First-principles data

* tetragonal Hf2AgCu (space group P4/mmm, tetragonal): PET-OMAD-S (machine-learned potential) (remark: without LO-TO splitting) top zone-centre optical mode 166 cm-1
* Al7PAs5Sb (space group R3m): PET-OMat-S (machine-learned potential) (remark: without LO-TO splitting) top zone-centre optical mode 420 cm-1
* SrRu2Si2 (space group I4/mmm): PET-OMAD-S (machine-learned potential) (remark: without LO-TO splitting) top zone-centre optical mode 387 cm-1
* tetragonal AgHg2InSe4 (space group I-42m, tetragonal): DFT-r2SCAN (remark: without LO-TO splitting) top zone-centre optical mode 200 cm-1
* triclinic Mg4Si3GeN8 (space group P1, triclinic), -1.2% uniaxial strain along [010]: DFT-r2SCAN (remark: without LO-TO splitting) top zone-centre optical mode 940 cm-1
* tetragonal CGe2Si5 (space group I-42m, tetragonal): DFT-r2SCAN (remark: without LO-TO splitting) top zone-centre optical mode 668 cm-1
* trigonal Ti2TaW3 (space group P3m1, trigonal): MACE-MPA-0 (machine-learned potential) (remark: without LO-TO splitting) top zone-centre optical mode 307 cm-1
* hexagonal PdNiBi (space group P-62m, hexagonal): MACE-MPA-0 (machine-learned potential) (remark: without LO-TO splitting) top zone-centre optical mode 232 cm-1